Relaxed structures from a DFT study of the reaction O-AlMeCl* + N2H4 → O-AlCl(NHNH2)* + CH4 (co-reactant's ligand exchange; following O-H* + AlMe2Cl → O-AlMeCl* + CH4; the grafted Al is bonded to one O and one OH of the surface) on α-cristobalite SiO2(101) with 4.9 single silanols per nm²

They can include metastable forms, forms that only their symmetry keeps from distorting, and reference structures, such as a clean host or a free molecule. Many lattices were held, and may come from another functional. Learned potentials proposed many of the starting structures, and made any amorphous part.

A slab (1 Al, 1 C, 1 Cl, 22 H, 2 N, 64 O and 32 Si atoms), relaxed in r2SCAN+rVV10 with the first 40 atoms held:
123
Lattice="12.8567 0 0 -2.0524 12.6918 0 0 0 25" pbc="T T F"
H 7.08 2.814 6
H 3.353 5.987 6
H -0.375 9.16 6
H 8.755 12.333 6
H 1.73 0.184 6.474
H 10.859 3.357 6.474
H 7.132 6.53 6.474
H 3.405 9.703 6.474
O 5.86 1.102 7.332
O 2.133 4.275 7.332
O 11.262 7.448 7.332
O 7.535 10.621 7.332
Si 6.589 2.542 7.355
Si 2.862 5.715 7.355
Si -0.866 8.888 7.355
Si 8.264 12.061 7.355
Si 2.254 0.295 7.843
O 9.267 0.518 7.774
Si 11.383 3.467 7.843
O 5.539 3.691 7.774
Si 7.656 6.64 7.843
O 1.812 6.864 7.774
Si 3.929 9.813 7.843
O 10.941 10.037 7.774
O 0 2.816 7.898
O 9.129 5.989 7.898
O 5.402 9.162 7.898
O 1.675 12.335 7.898
Si 5.232 0.017 8.345
O 2.383 1.84 8.29
Si 1.505 3.19 8.345
O 11.512 5.013 8.29
Si 10.634 6.363 8.345
O 7.785 8.186 8.29
Si 6.907 9.536 8.345
O 4.058 11.358 8.29
O 7.806 2.577 8.414
O 4.078 5.75 8.414
O 0.351 8.923 8.414
O 9.481 12.096 8.414
Si 10.774 11.237 8.85
Si 9.109 1.721 8.85
O 10.409 2.679 8.864
Si 5.379 4.891 8.851
O 6.679 5.85 8.866
Si 1.652 8.067 8.853
O 2.955 9.021 8.867
O -0.773 12.186 8.868
O 5.24 0.639 9.837
O 1.542 3.833 9.823
O 10.679 7.017 9.817
O 6.912 10.172 9.828
O 5.196 4.297 10.343
O 10.505 10.66 10.332
O 8.945 1.152 10.353
O 1.473 7.495 10.358
O 0.148 2.121 11.237
O 9.219 5.336 11.194
Si 4.607 0.398 11.304
Si 0.894 3.558 11.27
Si 10.006 6.751 11.251
O 5.48 8.536 11.3
Si 6.281 9.946 11.292
O 1.784 11.668 11.302
O -0.147 4.748 11.609
O 8.979 7.945 11.595
O 3.591 1.605 11.66
O 5.285 11.16 11.657
Si 11.064 10.817 11.842
Si 9.451 1.38 11.876
Si 5.694 4.513 11.869
Si 1.937 7.689 11.896
O -0.325 10.162 11.915
O 10.915 0.753 12.123
O 7.171 3.91 12.107
O 9.577 2.948 12.246
O 5.806 6.086 12.218
O 3.413 7.086 12.161
Si 8.714 4.307 12.346
O 2.037 9.242 12.334
O -1.641 12.373 12.255
O 5.794 0.451 12.406
Si 12.473 1.081 12.373
O 2.054 3.605 12.395
O 11.163 6.751 12.382
Si 4.966 7.451 12.391
O 7.469 9.956 12.388
Si 1.16 10.617 12.376
Si -0.379 5.88 12.745
Si 8.765 9.063 12.749
O 8.391 0.631 12.834
Si 3.376 2.754 12.785
O 4.659 3.74 12.839
O 0.895 6.878 12.84
O 10.058 10.031 12.842
Si 5.081 12.311 12.776
O -0.143 1.759 13.836
O 8.926 5.019 13.8
O 1.193 11.244 13.835
O 5.18 8.051 13.896
H 6.107 8.21 14.137
H 0.763 1.713 14.177
O 3.01 2.127 14.237
H 9.825 4.963 14.157
O -0.734 5.174 14.169
O 8.392 8.327 14.155
O 4.891 11.574 14.211
H -0.351 4.305 14.341
H 8.704 7.42 14.27
H 3.637 9.896 14.529
H 3.632 1.546 14.698
H 4.436 12.095 14.895
H 2.576 8.73 14.973
N 2.996 9.608 15.279
Al 1.558 10.956 15.493
H 4.574 8.81 16.204
Cl 2.711 12.678 16.211
H -0.342 9.459 16.294
N 3.732 9.306 16.488
C 0.192 10.324 16.705
H 4.027 10.2 16.872
H -0.562 11.092 16.904
H 0.607 10.021 17.671

A slab (1 Al, 1 C, 1 Cl, 22 H, 2 N, 64 O and 32 Si atoms), relaxed in r2SCAN+rVV10 with the first 40 atoms held:
123
Lattice="12.8567 0 0 -2.0524 12.6918 0 0 0 25" pbc="T T F"
H 7.08 2.814 6
H 3.353 5.987 6
H -0.375 9.16 6
H 8.755 12.333 6
H 1.73 0.184 6.474
H 10.859 3.357 6.474
H 7.132 6.53 6.474
H 3.405 9.703 6.474
O 5.86 1.102 7.332
O 2.133 4.275 7.332
O 11.262 7.448 7.332
O 7.535 10.621 7.332
Si 6.589 2.542 7.355
Si 2.862 5.715 7.355
Si -0.866 8.888 7.355
Si 8.264 12.061 7.355
Si 2.254 0.295 7.843
O 9.267 0.518 7.774
Si 11.383 3.467 7.843
O 5.539 3.691 7.774
Si 7.656 6.64 7.843
O 1.812 6.864 7.774
Si 3.929 9.813 7.843
O 10.941 10.037 7.774
O 0 2.816 7.898
O 9.129 5.989 7.898
O 5.402 9.162 7.898
O 1.675 12.335 7.898
Si 5.232 0.017 8.345
O 2.383 1.84 8.29
Si 1.505 3.19 8.345
O 11.512 5.013 8.29
Si 10.634 6.363 8.345
O 7.785 8.186 8.29
Si 6.907 9.536 8.345
O 4.058 11.358 8.29
O 7.806 2.577 8.414
O 4.078 5.75 8.414
O 0.351 8.923 8.414
O 9.481 12.096 8.414
Si 5.382 4.896 8.849
Si 9.104 1.719 8.851
O 10.41 2.671 8.866
O 6.683 5.851 8.864
Si 1.651 8.066 8.856
O 2.955 9.02 8.865
Si 10.774 11.237 8.85
O -0.775 12.189 8.869
O 5.24 0.63 9.845
O 1.529 3.795 9.841
O 10.678 7.011 9.819
O 6.955 10.187 9.816
O 8.889 1.15 10.347
O 10.517 10.657 10.335
O 5.21 4.339 10.355
O 1.465 7.492 10.356
O 9.285 5.28 11.205
O 5.483 8.503 11.185
Si 6.28 9.912 11.246
Si 4.595 0.387 11.308
O 0.097 2.131 11.304
Si 0.89 3.545 11.299
Si 10.02 6.723 11.256
O 1.734 11.679 11.284
O -0.129 4.755 11.628
O 8.958 7.89 11.6
O 5.258 11.112 11.587
O 3.611 1.619 11.67
Si 9.404 1.322 11.872
Si 5.712 4.562 11.879
Si 1.942 7.704 11.892
Si 11.046 10.798 11.856
O 10.869 0.671 12.044
O -0.341 10.156 11.97
O 7.183 3.943 12.115
O 3.424 7.099 12.121
O 9.54 2.878 12.29
O 5.824 6.127 12.271
Si 4.966 7.492 12.348
O 2.044 9.262 12.293
O -1.683 12.351 12.299
O 5.774 0.379 12.426
Si 12.405 1.048 12.378
O 2.055 3.573 12.42
Si 8.737 4.277 12.363
O 11.178 6.762 12.385
O 7.433 9.905 12.38
Si 1.16 10.62 12.38
Si 8.738 9.019 12.742
Si 5.056 12.22 12.748
O 8.364 0.542 12.835
Si 3.416 2.775 12.793
O 4.667 3.792 12.831
Si -0.361 5.897 12.754
O 0.911 6.889 12.84
O 10.023 9.999 12.829
O -0.246 1.733 13.843
O 8.966 5 13.81
O 5.187 8.238 13.79
O 1.237 11.28 13.823
H 6.091 8.182 14.138
H 4.957 10.482 14.132
H 9.872 4.96 14.152
O -0.73 5.197 14.181
O 8.374 8.293 14.156
O 4.854 11.446 14.178
O 3.335 2.174 14.295
H 8.684 7.385 14.269
H -0.292 4.364 14.388
H -0.023 1.144 14.576
H 2.584 1.621 14.557
H 3.473 11.807 15.438
H 4.766 1.222 15.48
Al 1.027 11.245 15.527
H -0.035 8.978 16.018
Cl 1.626 0.089 16.085
N 2.747 12.029 16.139
H 1.694 8.902 16.304
N 4.945 0.781 16.384
C 0.811 9.541 16.428
H 4.121 1.038 16.926
H 3.081 11.579 16.99
H 0.629 9.642 17.504

A slab (1 Al, 1 C, 1 Cl, 22 H, 2 N, 64 O and 32 Si atoms), relaxed in r2SCAN+rVV10 with the first 40 atoms held:
123
Lattice="12.8567 0 0 -2.0524 12.6918 0 0 0 25" pbc="T T F"
H 7.08 2.814 6
H 3.353 5.987 6
H -0.375 9.16 6
H 8.755 12.333 6
H 1.73 0.184 6.474
H 10.859 3.357 6.474
H 7.132 6.53 6.474
H 3.405 9.703 6.474
O 5.86 1.102 7.332
O 2.133 4.275 7.332
O 11.262 7.448 7.332
O 7.535 10.621 7.332
Si 6.589 2.542 7.355
Si 2.862 5.715 7.355
Si -0.866 8.888 7.355
Si 8.264 12.061 7.355
Si 2.254 0.294 7.843
O 9.266 0.518 7.774
Si 11.383 3.467 7.843
O 5.539 3.691 7.774
Si 7.656 6.64 7.843
O 1.812 6.864 7.774
Si 3.929 9.813 7.843
O 10.942 10.037 7.774
O 0 2.816 7.898
O 9.129 5.989 7.898
O 5.402 9.162 7.898
O 1.675 12.335 7.898
Si 5.232 0.017 8.345
O 2.383 1.84 8.29
Si 1.505 3.19 8.345
O 11.512 5.013 8.29
Si 10.634 6.363 8.345
O 7.785 8.186 8.29
Si 6.907 9.536 8.345
O 4.058 11.358 8.29
O 7.806 2.577 8.414
O 4.078 5.75 8.414
O 0.351 8.923 8.414
O 9.48 12.096 8.414
Si 9.11 1.721 8.85
O 10.409 2.679 8.865
Si 5.379 4.892 8.85
O 6.679 5.851 8.866
Si 1.652 8.064 8.856
O 2.955 9.021 8.867
Si 10.775 11.237 8.851
O -0.773 12.188 8.869
O 5.238 0.644 9.835
O 1.538 3.838 9.821
O 10.675 7.018 9.817
O 6.905 10.175 9.829
O 5.197 4.297 10.343
O 1.474 7.472 10.35
O 10.519 10.666 10.339
O 8.947 1.15 10.352
O 0.14 2.13 11.235
O 9.187 5.357 11.194
Si 9.99 6.763 11.247
Si 4.596 0.422 11.301
Si 0.88 3.572 11.263
O 5.46 8.555 11.306
Si 6.269 9.96 11.293
O 1.752 11.706 11.31
O 3.593 1.642 11.648
O -0.171 4.755 11.596
O 8.973 7.968 11.584
O 5.279 11.179 11.661
Si 9.447 1.394 11.874
Si 5.688 4.527 11.868
Si 1.933 7.692 11.891
Si 11.066 10.831 11.855
O -0.326 10.176 11.96
O 10.908 0.768 12.14
O 7.159 3.914 12.126
O 9.572 2.965 12.228
O 5.81 6.102 12.203
O 3.404 7.069 12.156
O 2.06 9.26 12.239
Si 8.702 4.319 12.345
O -1.646 12.388 12.267
O 5.783 0.471 12.404
Si 12.467 1.097 12.377
O 2.037 3.628 12.392
O 11.138 6.752 12.388
Si 4.95 7.454 12.381
O 7.455 9.968 12.392
Si 1.178 10.616 12.374
Si -0.392 5.89 12.733
Si 8.756 9.079 12.745
O 8.38 0.657 12.834
Si 3.363 2.783 12.778
O 4.641 3.775 12.846
O 0.873 6.89 12.819
O 10.045 10.05 12.846
Si 5.071 12.335 12.773
O -0.143 1.786 13.835
O 8.928 5.02 13.803
O 1.266 11.21 13.846
O 5.154 8.037 13.898
H 9.836 4.981 14.138
O 8.386 8.334 14.149
H 0.77 1.756 14.161
O 2.993 2.147 14.225
O -0.731 5.17 14.159
H 6.075 8.205 14.152
O 4.882 11.612 14.218
H -0.384 4.279 14.289
H 8.705 7.428 14.258
H 3.713 9.871 14.644
H 3.614 1.563 14.685
H 4.443 12.156 14.893
H 3.348 7.692 15.203
N 2.575 8.35 15.275
N 3.128 9.671 15.463
Al 1.637 10.979 15.502
H 2.014 8.132 16.092
Cl 4.734 0.086 16.192
H -0.208 9.415 16.335
H 3.772 9.72 16.257
C 0.29 10.31 16.724
H -0.496 11.057 16.88
H 0.684 10.067 17.718

A slab (1 Al, 1 Cl, 18 H, 2 N, 64 O and 32 Si atoms), relaxed in r2SCAN+rVV10 with the first 40 atoms held:
118
Lattice="12.8567 0 0 -2.0524 12.6918 0 0 0 25" pbc="T T F"
H 7.08 2.814 6
H 3.353 5.987 6
H -0.375 9.16 6
H 8.755 12.333 6
H 1.73 0.184 6.474
H 10.859 3.357 6.474
H 7.132 6.53 6.474
H 3.405 9.703 6.474
O 5.86 1.102 7.332
O 2.133 4.275 7.332
O 11.262 7.448 7.332
O 7.535 10.621 7.332
Si 6.589 2.542 7.355
Si 2.862 5.715 7.355
Si -0.866 8.888 7.355
Si 8.264 12.061 7.355
Si 2.254 0.295 7.843
O 9.267 0.518 7.774
Si 11.383 3.467 7.843
O 5.539 3.691 7.774
Si 7.656 6.64 7.843
O 1.812 6.864 7.774
Si 3.929 9.813 7.843
O 10.941 10.037 7.774
O 0 2.816 7.898
O 9.129 5.989 7.898
O 5.402 9.162 7.898
O 1.675 12.335 7.898
Si 5.232 0.017 8.345
O 2.383 1.84 8.29
Si 1.505 3.19 8.345
O 11.512 5.013 8.29
Si 10.634 6.363 8.345
O 7.785 8.186 8.29
Si 6.907 9.536 8.345
O 4.058 11.358 8.29
O 7.806 2.577 8.414
O 4.078 5.75 8.414
O 0.351 8.923 8.414
O 9.481 12.096 8.414
Si 1.644 8.061 8.844
Si 9.106 1.72 8.855
O 10.409 2.672 8.867
Si 5.378 4.899 8.865
O 6.687 5.844 8.863
O 2.952 9.015 8.869
Si 10.783 11.238 8.853
O -0.774 12.197 8.863
O 5.237 0.654 9.833
O 1.534 3.828 9.825
O 10.643 7.008 9.823
O 6.988 10.154 9.827
O 1.383 7.433 10.306
O 10.608 10.66 10.35
O 8.908 1.154 10.363
O 5.182 4.413 10.397
O 0.057 2.168 11.222
O 9.222 5.323 11.245
O 5.496 8.467 11.201
Si 6.303 9.866 11.249
O 1.692 11.701 11.233
Si 4.548 0.41 11.27
Si 0.851 3.581 11.26
Si 9.982 6.757 11.269
O 5.27 11.096 11.508
O -0.169 4.789 11.587
O 8.953 7.953 11.618
O 3.591 1.643 11.656
Si 1.892 7.656 11.821
Si 9.383 1.355 11.902
Si 5.631 4.619 11.948
Si 11.071 10.876 11.89
O 3.365 7.027 11.997
O 2.045 9.228 12.137
O 10.858 0.767 12.153
O 7.105 4.005 12.168
O -0.324 10.254 12.164
O 9.433 2.909 12.32
O -1.669 12.448 12.25
O 5.742 0.367 12.386
Si 12.414 1.133 12.375
O 1.995 3.59 12.402
Si 8.661 4.328 12.405
O 5.718 6.164 12.433
O 11.151 6.784 12.385
Si 4.851 7.535 12.377
O 7.405 9.897 12.428
Si 1.237 10.614 12.366
Si 5.031 12.218 12.626
Si -0.399 5.904 12.742
O 8.341 0.5 12.83
Si 3.335 2.774 12.797
O 0.876 6.9 12.83
Si 8.767 9.07 12.788
O 9.99 10.124 12.821
O 4.593 3.784 12.866
O 4.906 8.444 13.72
O -0.207 1.826 13.831
O 1.648 11.186 13.8
O 8.889 5.036 13.852
H 5.04 10.375 13.932
O 4.67 11.292 14.002
H 0.687 1.752 14.196
O 2.973 2.109 14.229
H 9.799 5.056 14.185
O -0.749 5.176 14.155
O 8.64 8.381 14.241
H -0.388 4.295 14.308
H 8.459 7.435 14.278
H 4.128 8.638 14.371
H 3.613 1.571 14.717
Al 2.982 11.132 14.875
N 3.29 9.448 15.544
H 2.479 8.88 15.767
Cl 5.033 0.149 16.139
H 5.134 9.072 16.281
N 4.217 9.298 16.659
H 4.306 10.179 17.159
